Calculated properties

When the TaBO$_4$(100)/AlAs(110) heterointerface is calculated with r2SCAN+rVV10 with HSE06 band edges, the valence offset (film less substrate) is -3.38 eV and the conduction offset (film less substrate) is -0.0702 eV.
We ran r2SCAN+rVV10 with HSE06 band edges on the SnTe(110)/WSe$_2$(0001) heterointerface, coincidence cell 2 and found that its valence offset (film less substrate) is 0.682 eV and its conduction offset (film less substrate) is -0.479 eV.
We ran r2SCAN+rVV10 with HSE06 band edges on the SrWO$_4$(101)/SrZn$_2$P$_2$(0001) heterointerface and found that its valence offset (film less substrate) is -3.24 eV and its conduction offset (film less substrate) is 1.26 eV.
When the NdSF(001)/BaSnO$_3$(110) heterointerface, coincidence cell 2 is calculated with r2SCAN+rVV10 with HSE06 band edges (remark: 4f levels left out), the valence offset (film less substrate) is 2.35 eV and the conduction offset (film less substrate) is 1.82 eV.
We ran r2SCAN+rVV10 with HSE06 band edges on the CaO(100)/MgAl$_2$C$_2$(0001) heterointerface and found that its valence offset (film less substrate) is -2.99 eV and its conduction offset (film less substrate) is -0.207 eV.
We ran r2SCAN+rVV10 with HSE06 band edges on the GeAsSe(001)/Sc$_2$O$_3$(100) heterointerface and found that its valence offset (film less substrate) is 0.977 eV and its conduction offset (film less substrate) is -2.43 eV.
We ran r2SCAN+rVV10 with HSE06 band edges on the AgBr(110)/Ag$_2$SO$_4$(011) heterointerface and found that its valence offset (film less substrate) is 0.563 eV and its conduction offset (film less substrate) is -0.655 eV.
When the WS$_2$(0001)/Cu$_3$VS$_4$(110) heterointerface is calculated with r2SCAN+rVV10 with HSE06 band edges, the valence offset (film less substrate) is -0.400 eV and the conduction offset (film less substrate) is -0.897 eV.